First-principles data

## Rh2YCa in P4/mmm, no. 123
r²SCAN+SOC results
remark: doubtful: it includes the strain energy of another functional's geometry
formation energy: -0.64 eV/atom

## Al6Ga2Ru in P-62m, no. 189
r²SCAN+rVV10 results
remark: doubtful: it includes the strain energy of another functional's geometry
formation energy: -0.20 eV/atom

## ZnSc2SeS3 in Cm
SevenNet-0 (machine-learned potential) results
formation energy: -1.34 eV/atom

## V4NbGe in Cmmm, no. 65
r²SCAN results
formation energy: -0.16 eV/atom

## In2Ga4AlN7 in Imm2
r²SCAN+rVV10 results
formation energy: -0.64 eV/atom

## Ti2TaPd3Ge3 in Amm2
BEEF-vdW results
formation energy: -0.51 eV/atom

## BiF3 (bismuth(III) fluoride) in Cmcm, no. 63
r²SCAN results
formation energy: -2.60 eV/atom
experimental value: BiF3 (phase not stated): formation enthalpy = -910.8 kJ/mol (298 K)

## SnIn3Ag2 in Fmm2, no. 42
TPSS results
remark: doubtful: it includes the strain energy of another functional's geometry
formation energy: -0.05 eV/atom

## VTlOBr3Cl in P1, no. 1
rVV10 results
formation energy: -1.39 eV/atom

## Pd5NiTi2 in I4/mmm, no. 139
r²SCAN results
formation energy: -0.59 eV/atom

## Mg2NaRbAs2 in P4mm, no. 99
OFR2 results
formation energy: -0.70 eV/atom

## ZnLi2SiS2Se2 in C2, no. 5
r²SCAN results
formation energy: -1.07 eV/atom

## AlInZn3Se6 in R3, no. 146
r²SCAN results
formation energy: -0.84 eV/atom

## WSeCl4 in P-1, no. 2
r²SCAN+D3(BJ)-ATM results
formation energy: -0.97 eV/atom

## AlIn2NAs2 in P3m1, no. 156
r²SCAN results
formation energy: -0.20 eV/atom

## PbRb2I4 in C2/m, no. 12
r²SCAN+SOC results
remark: doubtful: it includes the strain energy of another functional's geometry
formation energy: -1.41 eV/atom

## Sn2GeSi in P3m1, no. 156
PET-MAD-S 1.6 (machine-learned potential) results
formation energy: 0.13 eV/atom

## VGe2 (vanadium digermanide) in I4/mmm, no. 139
BEEF-vdW results
formation energy: -0.08 eV/atom

## IrC2 in Immm, no. 71
HSE06 results
formation energy: 1.05 eV/atom

## Nb8WTa in P-1, no. 2
MACE-MPA-0 (machine-learned potential) results
formation energy: -0.01 eV/atom

## Co6Ti2ZrGe3 in Immm, no. 71
PET-OMat-S (machine-learned potential) results
formation energy: -0.47 eV/atom

## NaGaSe2 in I-42d
r²SCAN+D3(BJ)-ATM results
formation energy: -1.01 eV/atom

## half-Heusler lithium zinc arsenide in F-43m, no. 216
PBEsol results
formation energy: -0.50 eV/atom

## In3AsS3 in Cm, no. 8
MS-PBEl results
remark: doubtful: it includes the strain energy of another functional's geometry
formation energy: -0.42 eV/atom